Crystal; Space group; Method; Remark; E_mix (ref. SnTe and BaTe, both Fm-3m) [meV/atom]
BaSnTe2; P4/mmm; PET-OMAD-S (machine-learned potential); doubtful: the cell and its end members may not have kept one structure; 81.25